Relaxed structures from a DFT study of an O vacancy holding one H in amorphous In-Sn-Zn oxide (In:Sn:Zn = 4:1:1)

They can include metastable forms and reference structures, such as a clean host or a free molecule. Learned potentials proposed many of the starting structures, and made any amorphous part.

A periodic cell (HIn40O89Sn10Zn10, charge +1), relaxed in r2SCAN:
150
Lattice="12.4698 0 0 0 12.4698 0 0 0 12.4698" pbc="T T T"
In 8.702 2.35 0.081
O 12.156 9.474 0.243
In 5.773 1.136 0.348
In 3.907 6.47 0.251
O 3.564 1.115 0.39
O 1.747 7.165 0.369
O 7.931 6.699 0.587
In 10.184 5.872 0.76
O 4.945 4.435 0.907
O 12.264 5.05 0.973
O 9.512 11.312 0.992
Zn 1.88 12.46 1.096
O 6.712 9.188 1.32
Sn 7.414 11.147 1.33
O 5.332 11.501 1.295
O 7.642 0.745 1.377
In 10.438 9.346 1.406
Sn 4.635 9.497 1.441
O 7.641 3.693 1.497
In 12.374 2.999 1.551
O 2.093 3.247 1.584
O 10.253 2.293 1.656
O 2.648 9.72 1.697
O 4.901 7.397 1.95
O 0.108 0.754 1.998
O 11.143 7.453 1.999
In 10.556 0.191 2.239
In 0.665 6.833 2.164
O 5.423 1.812 2.398
Sn 7.13 7.461 2.378
Sn 5.964 3.796 2.623
O 9.661 5.37 2.73
Zn 4.37 0.146 2.806
O 2.543 12.185 2.865
O 8.89 8.243 2.994
In 9.062 3.447 3.121
O 2.342 5.94 3.097
O 10.741 10.565 3.126
O 6.653 5.687 3.33
O 7.415 11.138 3.366
Sn 2.428 3.872 3.466
O 4.518 9.91 3.469
O 0.504 3.123 3.619
O 4.375 4.313 3.75
In 7.106 0.883 3.758
O 0.917 8.51 3.768
In 2.48 10.053 3.812
In 1.049 0.825 3.903
In 4.41 6.646 3.852
Sn 10.241 6.915 3.871
O 9.446 0.475 3.964
O 7.212 3.032 4.138
O 12.122 6.022 4.099
O 6.412 8.014 4.325
In 9.129 10.829 4.608
O 5.263 12.456 4.588
O 2.702 1.986 4.669
O 10.234 3.134 4.75
Zn 11.766 4.233 4.682
In 11.965 9.832 4.656
O 0.97 11.242 4.741
In 5.985 10.122 4.866
In 1.404 6.77 5.126
O 3.207 7.898 5.09
O 10.707 8.324 5.242
O 2.279 4.63 5.429
In 7.17 6.279 5.516
O 9.32 6.087 5.556
O 7.69 0.93 5.781
O 12.44 1.181 5.785
O 4.995 6.005 5.832
In 10.153 1.255 5.886
Zn 4.239 4.243 5.87
O 10.741 11.094 5.892
Sn 4.093 0.835 6.051
O 7.649 10.489 6.091
O 3.127 11.434 6.181
O 5.008 2.6 6.34
In 1.347 2.913 6.347
In 7.115 2.796 6.589
O 12.094 4.042 6.641
Zn 9.974 4.406 6.731
In 1.147 12.091 6.756
In 4.309 7.718 6.915
O 0.446 6.987 6.952
O 5.421 9.535 6.968
O 9.206 2.733 7.126
O 7.186 4.792 7.071
O 2.407 1.335 7.244
In 10.543 7.482 7.17
O 6.929 7.311 7.389
In 7.255 12.253 7.415
O 5.136 12.35 7.57
O 2.853 9.017 7.726
O 9.605 0.126 7.786
O 9.257 9.023 7.785
Sn 3.939 10.718 8.005
In 10.548 10.687 7.985
O 0.228 10.773 7.968
Sn 7.306 9.156 8.078
O 2.052 3.937 8.244
O 10.538 5.671 8.184
In 0.272 5.213 8.291
O 7.026 1.704 8.548
In 1.12 8.349 8.545
Sn 6.458 5.769 8.737
O 4.595 6.771 8.792
O 11.52 8.398 8.809
O 7.584 10.945 8.988
In 9.023 1.693 9.06
Zn 2.136 2.104 9.057
O 2.646 11.81 9.146
O 5.258 4.201 9.24
In 3.36 5.103 9.485
O 1.565 6.466 9.549
O 0.534 1.087 9.627
O 10.251 3.159 9.591
O 4.806 10.039 9.682
Zn 5.684 2.344 9.864
O 7 8.269 9.909
In 0.66 11.437 9.989
In 9.986 5.143 10.149
O 7.869 5.474 10.1
O 10.978 10.908 10.125
O 12.373 4.38 10.266
O 3.483 2.33 10.415
Zn 5.064 8.202 10.426
O 1.036 9.34 10.399
Zn 6.178 11.163 10.36
In 11.788 2.383 10.63
O 5.468 0.44 10.828
In 3.416 0.195 10.898
In 11.343 8.757 10.863
O 9.533 1 11.109
In 9.35 11.337 11.286
O 5.487 6.373 11.383
O 11.072 6.642 11.366
O 2.794 4.981 11.544
In 0.725 5.797 11.527
O 6.729 2.76 11.622
Zn 7.88 8.056 11.576
O 7.394 11.061 11.813
O 9.482 9.097 11.897
O 1.805 11.605 11.865
O 9.38 4.338 12.045
In 6.936 4.927 12.043
O 4.018 8.7 12.111
H 12.436 2.179 12.281
In 1.786 9.34 12.333
In 3.405 3.185 12.438

A periodic cell (HIn40O89Sn10Zn10, charge +1), relaxed in HSE06:
150
Lattice="12.4698 0 0 0 12.4698 0 0 0 12.4698" pbc="T T T"
In 8.686 2.374 0.046
O 12.194 9.467 0.239
In 3.912 6.455 0.26
O 3.57 1.131 0.399
In 5.772 1.173 0.356
O 1.754 7.155 0.369
O 7.906 6.739 0.593
In 10.188 5.904 0.744
O 4.904 4.432 0.928
O 12.257 5.052 0.94
O 9.508 11.319 1.014
Zn 1.852 0.008 1.083
O 7.627 0.735 1.313
Sn 7.395 11.156 1.329
O 5.325 11.477 1.297
O 6.705 9.191 1.407
In 10.492 9.366 1.412
In 12.357 3.015 1.548
O 7.621 3.705 1.481
Sn 4.641 9.479 1.464
O 10.228 2.304 1.641
O 2.072 3.243 1.583
O 2.665 9.732 1.676
O 0.077 0.766 2.002
O 4.882 7.386 1.965
O 11.151 7.46 1.999
In 10.531 0.214 2.24
In 0.663 6.817 2.154
O 5.43 1.813 2.395
Sn 7.135 7.449 2.401
Sn 5.956 3.801 2.61
O 9.695 5.36 2.704
Zn 4.355 0.145 2.782
O 2.52 12.194 2.85
O 8.892 8.19 3.028
In 9.045 3.465 3.1
O 2.324 5.921 3.092
O 10.726 10.562 3.137
O 6.647 5.683 3.329
O 7.422 11.198 3.358
Sn 2.416 3.865 3.461
O 4.492 9.899 3.492
O 0.491 3.122 3.599
O 4.364 4.305 3.736
In 7.06 0.9 3.784
O 0.932 8.518 3.758
In 2.452 10.084 3.761
In 1.033 0.831 3.892
In 4.397 6.626 3.856
Sn 10.245 6.892 3.871
O 9.487 0.501 3.997
O 7.212 3.023 4.096
O 12.129 6.008 4.082
O 6.406 8.005 4.329
In 11.956 9.807 4.644
In 9.133 10.901 4.622
O 5.233 12.468 4.577
O 2.679 1.982 4.657
Zn 11.775 4.22 4.689
O 0.953 11.239 4.724
O 10.188 3.189 4.764
In 5.994 10.096 4.854
In 1.388 6.767 5.114
O 3.198 7.834 5.108
O 10.798 8.236 5.259
O 2.275 4.61 5.415
O 9.291 6.087 5.536
In 7.16 6.292 5.518
O 7.685 0.963 5.789
O 12.429 1.184 5.768
Zn 4.246 4.234 5.848
O 5.009 6.002 5.831
In 10.149 1.329 5.897
O 10.745 10.992 5.906
Sn 4.085 0.824 6.048
O 7.638 10.524 6.05
O 3.112 11.444 6.205
O 5.008 2.58 6.321
In 1.356 2.912 6.346
In 7.102 2.785 6.649
O 12.106 4.026 6.646
Zn 9.933 4.439 6.703
In 1.134 12.092 6.721
In 4.302 7.716 6.91
O 7.179 4.783 7.046
O 0.495 6.971 6.967
O 5.438 9.513 6.963
O 2.402 1.333 7.224
O 9.213 2.755 7.177
In 10.533 7.503 7.194
O 6.958 7.296 7.415
In 7.248 12.241 7.39
O 5.14 12.335 7.542
O 9.628 0.136 7.75
O 2.861 9.024 7.732
O 9.24 9.035 7.793
Sn 3.951 10.716 8.008
In 10.553 10.694 7.998
O 0.221 10.852 7.99
Sn 7.294 9.137 8.121
O 10.543 5.68 8.179
O 2.063 3.939 8.252
In 0.292 5.222 8.262
O 7.036 1.685 8.558
In 1.144 8.334 8.554
Sn 6.448 5.741 8.707
O 4.605 6.76 8.772
O 11.543 8.436 8.791
Zn 2.211 2.092 9.04
O 7.575 10.947 8.958
In 9.036 1.653 9.069
O 5.239 4.193 9.185
O 2.693 11.812 9.176
In 3.368 5.111 9.489
O 1.577 6.468 9.553
O 0.594 1.105 9.658
O 10.207 3.113 9.742
O 4.846 10.019 9.651
Zn 5.697 2.352 9.879
O 7.019 8.283 9.949
In 0.689 11.45 9.986
In 9.973 5.141 10.136
O 7.855 5.445 10.052
O 10.979 10.918 10.14
O 12.362 4.425 10.226
O 3.526 2.311 10.432
Zn 5.078 8.184 10.43
O 1.052 9.346 10.394
Zn 6.206 11.148 10.377
In 11.887 2.446 10.595
In 3.443 0.19 10.925
O 5.493 0.404 10.881
In 11.372 8.77 10.857
O 9.355 0.938 11.104
O 11.079 6.647 11.345
In 9.354 11.318 11.323
O 5.458 6.329 11.373
O 2.781 4.97 11.534
In 0.728 5.812 11.513
O 6.697 2.797 11.629
Zn 7.877 8.184 11.644
O 7.418 10.854 11.83
O 9.555 9.096 11.931
O 1.818 11.607 11.86
O 9.322 4.398 12.047
In 6.965 4.963 12.024
O 4.04 8.686 12.129
H 12.387 2.18 12.284
In 1.81 9.331 12.323
In 3.397 3.192 12.448

A periodic cell (In40O90Sn10Zn10), relaxed in r2SCAN:
150
Lattice="12.4698 0 0 0 12.4698 0 0 0 12.4698" pbc="T T T"
O 12.207 9.461 0.243
In 5.796 1.416 0.34
In 3.935 6.305 0.279
O 1.802 7.089 0.349
O 3.601 1.014 0.37
O 7.852 6.832 0.577
In 10.208 5.952 0.765
O 5.206 4.626 0.935
O 12.276 5.052 0.936
O 9.461 11.284 0.975
Zn 1.8 12.465 1.019
Sn 7.321 11.151 1.305
O 5.257 11.429 1.276
O 7.552 0.694 1.373
In 10.476 9.365 1.401
O 10.328 2.296 1.459
In 0.015 2.972 1.454
O 7.71 3.508 1.519
O 6.669 9.19 1.464
Sn 4.6 9.445 1.484
O 2.231 3.324 1.632
O 2.613 9.644 1.723
O 0.097 0.716 1.983
O 4.883 7.361 1.972
O 11.178 7.474 2.011
In 10.534 0.208 2.137
In 0.693 6.802 2.139
O 5.392 1.897 2.398
Sn 7.135 7.461 2.414
Zn 4.33 0.209 2.646
Sn 6.041 3.862 2.628
O 9.711 5.345 2.719
O 2.516 12.176 2.807
O 8.91 8.218 3.029
In 9.13 3.383 3.052
O 10.744 10.582 3.11
O 2.332 5.946 3.159
O 6.802 5.686 3.378
O 7.413 11.151 3.361
Sn 2.498 3.853 3.501
O 4.477 9.836 3.521
O 0.533 3.099 3.575
In 7.099 0.915 3.694
O 4.437 4.385 3.757
O 0.918 8.524 3.788
In 2.456 10.106 3.802
O 9.484 0.543 3.888
In 1.046 0.841 3.873
In 4.397 6.677 3.885
Sn 10.263 6.901 3.874
O 12.133 6 4.081
O 7.254 3.033 4.155
O 6.396 8.015 4.357
O 5.268 12.449 4.483
O 2.748 1.969 4.597
Zn 11.793 4.19 4.625
In 11.952 9.839 4.648
In 9.124 10.899 4.567
O 0.943 11.273 4.734
O 10.203 3.158 4.777
In 5.995 10.144 4.836
In 1.398 6.769 5.1
O 3.19 7.881 5.147
O 10.749 8.3 5.262
O 2.333 4.59 5.468
In 7.195 6.277 5.505
O 9.352 6.093 5.571
O 7.78 0.915 5.743
O 12.451 1.198 5.783
Sn 4.122 0.819 5.943
In 10.176 1.249 5.891
Zn 4.322 4.234 5.869
O 5.028 6.016 5.853
O 10.725 11.122 5.869
O 7.649 10.489 6.073
O 3.147 11.399 6.14
O 5.069 2.563 6.266
In 1.356 2.916 6.378
In 7.182 2.772 6.563
O 12.106 4.064 6.594
Zn 9.968 4.408 6.652
In 1.151 12.084 6.745
O 0.469 6.989 6.934
In 4.312 7.732 6.92
O 7.223 4.761 7.021
O 2.46 1.309 7.114
O 5.45 9.536 7.06
In 10.507 7.451 7.178
O 9.324 2.726 7.256
O 7.003 7.286 7.397
In 7.279 12.254 7.388
O 5.16 12.355 7.495
O 9.627 0.111 7.781
O 2.901 9.038 7.801
O 9.275 9.031 7.795
O 0.258 10.694 7.919
In 10.573 10.686 7.972
Sn 3.953 10.761 8
Sn 7.324 9.144 8.072
In 0.291 5.247 8.223
O 10.508 5.619 8.179
O 1.982 3.824 8.33
O 7.048 1.701 8.5
In 1.125 8.357 8.509
Sn 6.43 5.722 8.674
O 4.595 6.758 8.748
O 11.53 8.334 8.804
Zn 2.275 1.823 8.972
O 7.614 10.949 8.967
In 9.039 1.621 9.114
O 5.21 4.148 9.1
O 2.629 11.908 9.079
O 0.441 1 9.275
In 3.359 5.083 9.461
O 1.594 6.451 9.523
Zn 5.693 2.323 9.832
O 6.912 8.381 9.924
O 4.657 10.296 9.859
O 7.847 5.468 10.011
In 0.686 11.42 9.958
O 12.207 4.479 10.134
O 11.004 10.892 10.113
In 9.973 5.124 10.157
O 3.572 2.076 10.317
O 10.073 2.955 10.266
In 12.06 2.443 10.409
O 1.061 9.317 10.376
Zn 6.3 11.17 10.381
Zn 5.015 8.246 10.454
O 5.649 0.434 10.926
In 11.401 8.731 10.854
In 3.641 12.353 10.927
O 9.008 0.743 11.078
O 5.37 6.358 11.255
In 9.308 11.19 11.273
O 11.128 6.644 11.368
O 6.759 2.882 11.54
O 2.754 4.842 11.499
In 0.726 5.764 11.491
Zn 7.75 8.355 11.682
O 7.379 10.57 11.839
O 1.861 11.527 11.813
O 9.572 9.043 11.892
In 6.927 5.05 12.013
O 0.744 2.265 12.08
O 9.198 4.576 12.085
O 4.015 8.69 12.128
In 2.824 2.854 12.171
In 8.794 2.462 12.328
In 1.83 9.283 12.317

A periodic cell (HIn40O89Sn10Zn10, charge -1), relaxed in r2SCAN:
150
Lattice="12.4698 0 0 0 12.4698 0 0 0 12.4698" pbc="T T T"
O 12.281 9.434 0.231
In 6.008 1.304 0.315
In 3.944 6.435 0.265
O 1.804 7.162 0.336
O 3.866 1.18 0.437
O 7.882 6.826 0.682
In 10.217 5.985 0.797
O 5.05 4.47 0.914
O 9.463 11.261 0.919
O 12.302 5.171 0.972
In 0.041 2.97 1.204
Zn 1.57 12.086 1.166
In 10.568 9.439 1.34
O 5.295 11.419 1.321
O 7.633 0.606 1.424
O 10.3 2.296 1.428
Sn 7.361 11.073 1.369
O 2.218 3.3 1.534
O 7.687 3.558 1.521
O 6.644 9.16 1.524
Sn 4.581 9.476 1.508
O 2.582 9.735 1.687
O 0.025 0.548 2.004
O 4.852 7.355 1.995
In 10.417 0.211 2.144
In 0.669 6.91 2.127
O 11.09 7.536 2.066
Zn 4.276 0.328 2.512
O 5.523 1.833 2.457
Sn 7.085 7.454 2.484
Sn 6.047 3.805 2.674
O 9.682 5.324 2.746
O 2.513 12.206 2.847
In 9.156 3.271 3.081
O 2.303 5.97 3.105
O 10.655 10.573 3.108
O 8.802 8.234 3.291
O 0.471 3.095 3.398
Sn 2.428 3.875 3.424
O 6.723 5.672 3.398
O 7.503 11.069 3.436
O 4.434 9.79 3.54
O 4.389 4.351 3.716
In 7.147 0.843 3.752
O 9.398 0.946 3.755
O 0.892 8.568 3.781
In 2.439 10.133 3.82
In 0.989 0.884 3.86
In 4.359 6.654 3.908
Sn 10.244 6.864 3.908
O 12.119 6.028 4.09
O 7.258 3.043 4.208
O 6.316 8 4.403
O 5.256 12.401 4.519
O 2.678 2.014 4.602
Zn 11.825 4.17 4.565
In 11.943 9.933 4.628
In 9.043 10.107 4.612
O 0.95 11.309 4.783
O 10.199 3.261 4.867
In 5.886 10.214 4.904
In 1.373 6.754 5.117
O 3.153 7.853 5.168
O 10.669 8.401 5.229
O 2.286 4.614 5.384
In 7.16 6.246 5.525
O 9.351 6.137 5.628
O 7.764 0.887 5.791
In 10.083 1.153 5.84
O 12.432 1.216 5.77
Zn 4.262 4.198 5.835
O 10.536 11.134 5.771
O 4.975 5.974 5.875
Sn 4.141 0.805 5.992
O 7.585 10.387 6.142
O 3.12 11.433 6.205
O 5.071 2.562 6.265
In 1.379 2.922 6.359
In 7.201 2.78 6.571
O 12.178 4.108 6.562
Zn 10.054 4.345 6.648
In 1.163 12.179 6.815
O 0.416 6.999 6.936
In 4.294 7.717 6.941
O 5.369 9.536 7.03
O 7.23 4.768 7.052
O 2.507 1.37 7.182
In 10.524 7.401 7.173
O 9.346 2.686 7.268
O 6.914 7.29 7.373
O 5.173 12.325 7.534
In 7.302 12.251 7.46
O 9.243 8.973 7.69
O 9.585 0.08 7.804
O 2.843 9.043 7.762
In 10.522 10.654 7.914
Sn 7.295 9.137 8.047
O 0.176 10.888 8
Sn 3.915 10.752 8.065
O 2.123 3.977 8.223
O 10.553 5.562 8.198
In 0.313 5.224 8.262
O 7.084 1.727 8.51
In 1.097 8.394 8.53
Sn 6.497 5.757 8.727
O 4.622 6.802 8.815
O 11.513 8.354 8.762
Zn 2.286 2.099 9.029
O 7.584 10.898 9.013
In 9.114 1.639 9.124
O 5.261 4.209 9.174
O 2.647 11.899 9.201
O 0.556 1.296 9.335
In 3.393 5.149 9.469
O 1.582 6.501 9.542
Zn 5.764 2.363 9.829
O 4.753 10.077 9.764
O 7.021 8.239 9.888
O 7.925 5.4 10.028
O 10.798 10.734 10.029
In 0.537 11.631 10.087
O 12.307 4.398 10.186
In 10.072 5.04 10.182
O 1 9.451 10.344
O 3.603 2.275 10.414
O 10.162 2.873 10.382
Zn 5.09 8.205 10.418
Zn 6.215 11.123 10.421
In 11.371 8.749 10.823
O 5.624 0.418 10.863
In 12.184 2.336 10.922
In 3.564 0.153 10.998
O 8.795 0.726 11.05
In 9.21 11.19 11.214
O 11.143 6.648 11.349
H 11.999 0.123 11.383
O 5.508 6.383 11.37
O 2.824 4.962 11.514
In 0.733 5.79 11.502
O 6.801 2.884 11.552
Zn 7.775 8.297 11.686
O 7.326 10.508 11.873
O 2.003 11.541 11.906
O 9.575 8.986 11.951
O 9.239 4.6 12.113
In 7.016 5.024 12.06
O 4.057 8.68 12.142
In 1.894 9.3 12.215
In 8.898 2.479 12.271
In 3.533 3.191 12.412

A periodic cell (HIn40O89Sn10Zn10, charge -1), relaxed in HSE06:
150
Lattice="12.4698 0 0 0 12.4698 0 0 0 12.4698" pbc="T T T"
O 12.298 9.453 0.225
In 6.061 1.36 0.317
In 3.949 6.438 0.262
O 1.799 7.16 0.338
O 3.935 1.214 0.442
O 7.875 6.828 0.694
In 10.227 6.011 0.791
O 5.048 4.455 0.912
O 12.298 5.188 0.956
O 9.457 11.262 0.954
Zn 1.466 12.087 1.131
In 0.02 3.002 1.202
In 10.604 9.451 1.343
O 5.276 11.369 1.331
O 7.607 0.577 1.446
O 10.271 2.307 1.433
Sn 7.334 11.061 1.383
O 2.206 3.284 1.526
O 7.673 3.562 1.513
O 6.64 9.143 1.534
Sn 4.579 9.444 1.526
O 2.589 9.678 1.686
O 12.443 0.532 2.02
O 4.842 7.336 2.005
In 0.67 6.905 2.13
O 11.094 7.54 2.074
In 10.375 0.228 2.156
Zn 4.238 0.346 2.412
O 5.53 1.832 2.474
Sn 7.087 7.443 2.495
Sn 6.042 3.805 2.672
O 9.697 5.328 2.73
O 2.479 12.205 2.795
In 9.131 3.294 3.072
O 2.285 5.951 3.105
O 10.643 10.542 3.121
O 8.789 8.201 3.337
O 0.464 3.096 3.37
Sn 2.418 3.867 3.413
O 6.725 5.665 3.396
O 7.491 11.056 3.438
O 4.404 9.765 3.561
O 4.376 4.35 3.698
In 7.116 0.839 3.759
In 0.983 0.882 3.839
O 9.377 0.93 3.774
O 0.9 8.562 3.782
In 2.413 10.15 3.757
In 4.353 6.649 3.917
Sn 10.243 6.849 3.914
O 12.115 6.019 4.093
O 7.253 3.041 4.194
O 6.298 7.985 4.396
O 5.247 12.383 4.549
O 2.654 2.009 4.582
Zn 11.831 4.155 4.564
In 11.938 9.906 4.624
In 9.034 10.099 4.609
O 10.19 3.264 4.842
O 0.947 11.293 4.76
In 5.871 10.209 4.902
In 1.36 6.739 5.115
O 3.143 7.79 5.196
O 10.709 8.348 5.236
O 2.275 4.59 5.368
In 7.153 6.255 5.527
O 9.334 6.128 5.62
O 12.424 1.209 5.736
O 7.739 0.901 5.79
In 10.06 1.204 5.827
Zn 4.26 4.192 5.808
O 10.541 11.054 5.781
O 4.985 5.968 5.874
Sn 4.137 0.784 6.007
O 7.572 10.37 6.124
O 3.103 11.441 6.245
O 5.053 2.545 6.257
In 1.382 2.913 6.347
In 7.177 2.776 6.577
O 12.181 4.083 6.567
Zn 10.041 4.366 6.638
In 1.145 12.173 6.769
In 4.29 7.715 6.947
O 7.204 4.76 7.041
O 0.451 6.972 6.952
O 5.366 9.523 7.039
O 2.484 1.366 7.169
In 10.537 7.422 7.181
O 9.325 2.708 7.252
O 6.928 7.282 7.39
In 7.292 12.247 7.435
O 5.168 12.317 7.537
O 9.243 8.975 7.697
O 9.593 0.107 7.762
O 2.848 9.045 7.786
In 10.512 10.673 7.92
Sn 7.299 9.133 8.048
O 0.153 10.99 8.034
Sn 3.913 10.754 8.085
O 2.13 3.976 8.227
O 10.567 5.586 8.189
In 0.325 5.212 8.251
O 7.097 1.718 8.506
In 1.124 8.355 8.557
Sn 6.489 5.736 8.707
O 11.544 8.38 8.747
O 4.63 6.779 8.802
Zn 2.304 2.087 9.029
O 7.562 10.905 8.968
In 9.124 1.644 9.101
O 5.263 4.204 9.181
O 2.684 11.922 9.237
O 0.57 1.334 9.418
In 3.399 5.137 9.475
O 1.597 6.487 9.546
Zn 5.784 2.357 9.836
O 4.758 10.088 9.773
O 7.028 8.286 9.904
O 7.917 5.428 10.011
O 10.729 10.71 10.02
In 0.589 11.647 10.085
O 12.306 4.441 10.182
In 10.066 5.085 10.166
O 10.158 2.918 10.334
O 1.011 9.45 10.345
O 3.605 2.269 10.44
Zn 5.104 8.206 10.42
Zn 6.241 11.124 10.415
In 11.372 8.783 10.813
O 5.656 0.425 10.892
In 12.179 2.419 10.919
In 3.606 0.158 11.03
O 8.869 0.761 11.051
O 11.147 6.675 11.338
In 9.24 11.226 11.272
O 5.505 6.371 11.376
H 12.064 12.429 11.427
O 6.847 2.907 11.545
O 2.828 4.969 11.514
In 0.735 5.819 11.496
Zn 7.804 8.324 11.696
O 7.356 10.533 11.887
O 2.077 11.525 11.934
O 9.603 8.988 11.991
O 9.25 4.639 12.098
In 7.024 5.046 12.052
In 8.94 2.529 12.236
O 4.063 8.659 12.155
In 1.908 9.299 12.212
In 3.532 3.205 12.418

A periodic cell (HIn40O89Sn10Zn10, charge +1), relaxed in r2SCAN:
150
Lattice="12.4698 0 0 0 12.4698 0 0 0 12.4698" pbc="T T T"
In 8.652 2.375 0.028
O 12.292 9.277 0.181
In 3.963 6.307 0.311
O 3.483 1.089 0.36
In 5.666 1.332 0.367
O 1.855 7.054 0.37
O 7.958 6.764 0.65
In 10.139 5.92 0.777
O 9.561 11.372 0.895
O 5.158 4.61 0.987
O 7.62 0.786 1.124
O 12.219 5.169 1.107
Zn 1.897 12.339 1.08
Sn 7.424 11.232 1.219
O 5.348 11.529 1.171
O 6.789 9.211 1.303
In 10.584 9.442 1.331
Sn 4.678 9.522 1.39
O 10.351 2.37 1.528
In 0.019 3.062 1.491
O 7.699 3.642 1.541
O 2.204 3.368 1.645
O 2.684 9.64 1.676
O 4.938 7.456 1.921
O 0.214 0.813 1.969
O 11.096 7.526 2.008
In 10.64 0.277 2.095
In 0.672 6.932 2.137
O 5.47 1.824 2.443
Sn 7.173 7.509 2.439
Sn 6.022 3.852 2.661
Zn 4.451 0.024 2.821
O 9.656 5.421 2.778
O 2.592 12.141 2.849
In 9.127 3.446 3.08
O 10.82 10.631 3.06
O 2.357 5.985 3.156
O 8.877 8.315 3.183
O 7.436 11.282 3.239
O 6.7 5.746 3.403
O 4.592 10.09 3.384
Sn 2.498 3.884 3.522
O 0.569 3.114 3.612
O 0.898 8.539 3.705
O 9.517 0.58 3.837
In 7.128 0.952 3.786
O 4.432 4.36 3.789
In 4.427 6.707 3.821
In 2.534 10.01 3.793
In 1.123 0.817 3.883
Sn 10.27 6.979 3.899
O 12.144 6.074 4.082
O 7.265 3.082 4.165
O 6.36 8.078 4.33
In 9.153 10.935 4.468
O 5.33 0.038 4.614
Zn 11.821 4.262 4.556
O 2.756 1.971 4.679
O 10.255 3.2 4.747
In 11.971 9.858 4.65
O 1.021 11.224 4.745
In 6.031 10.197 4.836
In 1.467 6.812 5.04
O 3.235 8.062 5.001
O 10.881 8.263 5.354
O 2.332 4.599 5.478
In 7.115 6.379 5.549
O 9.282 6.181 5.612
O 7.856 1.032 5.777
O 0.003 1.181 5.767
In 10.191 1.301 5.846
O 4.936 6.086 5.82
O 10.724 11.115 5.841
Zn 4.307 4.271 5.889
O 7.701 10.697 5.946
Sn 4.133 0.874 6.056
O 3.191 11.468 6.173
O 5.068 2.62 6.342
In 1.333 2.904 6.344
O 12.092 4.114 6.525
In 7.176 2.846 6.603
Zn 10.028 4.485 6.557
In 1.181 12.074 6.744
O 5.467 9.554 6.84
In 4.279 7.764 6.892
O 7.093 4.841 7.022
O 0.883 6.95 6.98
O 2.42 1.316 7.239
O 9.302 2.868 7.159
In 10.196 7.509 7.211
In 7.397 12.31 7.401
O 6.866 7.347 7.505
O 5.244 12.392 7.561
O 9.739 0.234 7.767
O 2.928 9.061 7.786
O 9.082 9.124 7.783
O 0.271 10.653 7.883
Sn 4.066 10.736 7.927
In 10.522 10.708 7.928
In 0.215 5.303 8.127
O 10.527 5.662 8.187
O 1.829 3.859 8.323
Sn 7.144 9.194 8.333
In 1.052 8.498 8.363
O 7.184 1.775 8.557
Sn 6.336 5.72 8.727
O 11.454 8.334 8.693
O 4.479 6.731 8.767
In 9.245 1.887 9.008
Zn 1.977 2.002 9.045
O 7.744 11.05 9.026
O 5.128 4.131 9.124
O 2.764 11.643 9.178
In 3.247 5.053 9.44
O 5.258 9.927 9.401
O 0.459 0.883 9.487
O 1.259 6.189 9.707
Zn 5.768 2.37 9.829
O 10.746 3.197 9.76
O 7.769 5.256 10.003
O 11.013 10.825 10.049
In 0.707 11.314 9.968
In 9.854 5.084 10.117
O 7.118 8.174 10.077
O 3.386 2.184 10.308
O 1.051 9.212 10.317
Zn 6.285 11.315 10.339
Zn 5.147 8.145 10.486
In 11.405 8.593 10.798
In 3.462 0.114 10.892
O 5.502 0.481 10.85
In 11.738 1.791 10.936
O 9.406 1.032 10.975
In 9.389 11.336 11.176
O 5.442 6.343 11.322
O 11.133 6.426 11.289
O 2.864 4.923 11.513
O 6.673 2.835 11.611
In 0.728 5.535 11.666
O 7.478 10.773 11.741
Zn 7.832 8.371 11.829
O 1.867 11.474 11.837
O 0.607 3.186 11.853
O 9.643 9.057 11.899
O 9.253 4.405 12.039
O 4.088 8.821 12.018
In 6.92 4.985 12.076
H 11.762 0.518 12.168
In 2.795 2.969 12.184
In 1.9 9.216 12.256
